First-principles data

Q: What does DFT (LDA) give for ordered Zr₀.₂₅Ti₀.₇₅O₂ (space group C222) (uniaxially strained by +3% along [001]) (remark: doubtful)?
A: The hole mass (harmonic mean over directions) is 2.288 m_e.